Simulation summary

r2SCAN+U predicts that Ca2W3O8 (space group Cm) has a square root of the a-axis mean-square displacement of O at 298 K of 0.074 Å, an rms vibrational amplitude of O in the b direction at 298 K of 0.073 Å and a root-mean-square displacement of oxygen along the c axis at 298 K of 0.074 Å.
r2SCAN meta-GGA gives amorphous Fe-P-C alloy (16 at.% P and 7 at.% C, balance Fe) (remark: a learned potential made the glass) a Young's modulus of 134.530 GPa.
r2SCAN meta-GGA predicts that Mg4FeO5 (space group No. 2) has a Neel temperature of 145 K, a T_MF of 334 K, a Θ_CW of 44 K, a spin wave (SW) bandwidth W_SW of 69 meV and a magnon velocity (minimum) of 0.13 km/s.
r2SCAN+rVV10 predicts that Mg3In2Se6 (space group No. 146) has an rms atomic displacement of magnesium per Cartesian direction at 0 K of 0.062 Å, an rms atomic displacement of indium per Cartesian direction at 0 K of 0.043 Å and an rms atomic displacement of selenium per Cartesian direction at 0 K of 0.047 Å.
r2SCAN meta-GGA gives Sr2MgAu (space group Amm2) an absolute value of the nuclear quadrupole coupling constant of gold of 136 MHz and a highest NQR transition frequency for Au of 70.0 MHz.
HSE06 hybrid DFT predicts that a H interstitial in BeZnSn2As4 (space group No. 82) has a transition level (+1/−1) above E_v of 0.81 eV and a transition level (+1/−1) below E_c of 0.34 eV.
r2SCAN with HSE06 band edges predicts that Si on the Al site in ordered Ga0.75Al0.25P (space group No. 215) (defect formation energy minimized over growth conditions) (remark: further charges may be stable) has a charge-state -1 formation energy (E_F at the VB maximum) of 3.94 eV.
r2SCAN meta-GGA predicts that iron platinum (space group No. 51) has a principal EFG component V_zz at the Fe site of -3.70 ×10²¹ V/m², a quadrupole asymmetry parameter for iron of 0.41, a principal EFG component V_zz at the Pt site of -6.65 ×10²¹ V/m² and a quadrupole asymmetry parameter for platinum of 0.74.
r2SCAN with HSE06 band edges gives interstitial H in cubic BaZrO3 (space group Pm-3m) (in the growth that favours it most) a midgap formation energy of 0.80 eV.
r2SCAN meta-GGA gives alpha-zirconium(IV) sulfate (temp. 300 K) a κ_L of 1.5 W/(m·K), a monoisotopic lattice thermal conductivity of 1.5 W/(m·K), a lattice thermal conductivity at a crystallite size of 100 nm of 1.4 W/(m·K), a thermal diffusivity of the lattice of 0.67 mm²/s and a mode-heat-capacity-weighted average anharmonic linewidth as a percentage of frequency of 3.2.
r2SCAN+rVV10 gives Ba2IrSbN (space group P4/mmm) a principal EFG component V_zz at the Ir site of -65.0 ×10²¹ V/m² and a quadrupole asymmetry parameter for iridium of 0.00.
r2SCAN meta-GGA gives amorphous W7Ti3 alloy (remark: a learned potential made the glass) a Young's modulus of 151.209 GPa.
r2SCAN meta-GGA predicts that Zr4Fe2In5 (space group No. 10) has an avg. spin mag. moment per Fe (own + induced) of 0.90 μ_B.
r2SCAN meta-GGA predicts that Sr4MgAg (space group No. 11) has a ρλ product along the least favorable axis of 39.8 ×10⁻¹⁶ Ω m² and a charge-current spin polarization P_j of -4 %.
r2SCAN+SOC predicts that electrons in Ba4Se3S (space group R-3m) has a thermopower at room temperature for a doping level of 1e+21 cm⁻³ of -26 μV K⁻¹.
r2SCAN+SOC predicts that holes in Ag8Te3Se (space group P1) (remark: The undoped crystal's own electrons and holes change the coefficient by 10 μV/K or more up to 10¹⁹ per cm³ at 600 K and up to 10²⁰ at 900 K, and the second set's often at heavier doping and lower temperature too. Those values, of which some even have their sign reversed, hang on the gap, and on giving electrons and holes the same relaxation time. r2SCAN usually makes a gap too narrow. HSE06 gives these bands a gap of 0.56 eV) has a maximum power factor divided by relaxation time at 900 K of 29 ×10¹⁰ W/(m K² s).
r2SCAN+rVV10 gives Cs2IrOCl5 (space group No. 63) a principal EFG component V_zz at the Ir site of 1.51 ×10²¹ V/m², a quadrupole asymmetry parameter for iridium of 0.47, an absolute value of the nuclear quadrupole coupling constant of iridium of 29.8 MHz, a highest NQR transition frequency for Ir of 15.4 MHz, a principal EFG component V_zz at the O site of 1.03 ×10²¹ V/m² and a quadrupole asymmetry parameter for oxygen of 0.39.
HSE06+SOC predicts that holes in Rb2C2O4 (space group Pbam) (remark: The holes are so heavy that they may hop rather than move in bands, which the calculation assumes) has a thermopower at 900 K for a doping level of 1e+18 cm⁻³ of 832 μV K⁻¹, a thermopower at 900 K for a doping level of 1e+19 cm⁻³ of 633 μV K⁻¹, a thermopower at 900 K for a doping level of 1e+20 cm⁻³ of 434 μV K⁻¹ and a thermopower at 900 K for a doping level of 1e+21 cm⁻³ of 234 μV K⁻¹.
HSE06 with a spin-orbit shift predicts that 1L-SnS/1L-BiITe has a calculated E_g(BiITe) of 0.974 eV and a calculated E_g(SnS) of 2.126 eV.
r2SCAN+SOC predicts that Zr6MnAl2 (space group No. 189) has an orbital magnetic moment of manganese with spins along c of 0.002 μ_B and an orbital moment per Mn atom (M ∥ a) of -0.003 μ_B.
r2SCAN meta-GGA gives MgHfIr4Zn2 (space group No. 123) an absolute value of the nuclear quadrupole coupling constant of hafnium of 82.0 MHz, a highest NQR transition frequency for Hf of 17.6 MHz, a principal EFG component V_zz at the Ir site of -1.57 ×10²¹ V/m², a quadrupole asymmetry parameter for iridium of 0.27, an absolute value of the nuclear quadrupole coupling constant of iridium of 31.0 MHz and a highest NQR transition frequency for Ir of 15.7 MHz.
HSE06 hybrid DFT gives Ba2CaNbO6 (space group Fm-3m) a calculated VBM–CBM gap of 0.19 eV.
r2SCAN+SOC predicts that MnPd4Bi (space group No. 12) has a m_orb(Mn) for M ∥ [1 0.43 0.59] of 0.016 μ_B, a m_orb(Bi) for M ∥ [1 0.43 0.59] of 0.005 μ_B, a m_orb(Mn) for M ∥ [0.35 −0.47 1] of 0.017 μ_B and a m_orb(Bi) for M ∥ [0.35 −0.47 1] of 0.002 μ_B.
r2SCAN+rVV10 predicts that I4/mcm Fe2B(001) deposited on 4H SiC(11-20) has a minimum distance across the interface d_min of 1.58 Å and an interface dipole barrier of 0.80 eV.